Computed values

With r²SCAN, we obtain for W₃Ta₄Ti (space group Pmmm, #47) a computed band gap of 0.00 eV.
With HSE06, we obtain for HfCs₂Te₃O₁₂ (space group R3̄m, #166) a computed band gap of 3.38 eV.